Simulation summary

Compound & Space group & Case & Functional & Remark & Surface energy [J/m²] \\
\hline
AgGa$_{2}$Al$_{3}$(0 1 0) slab & #12 & 8.7 Å thick & LDA & doubtful: it includes the strain energy of another functional's geometry & 0.99 \\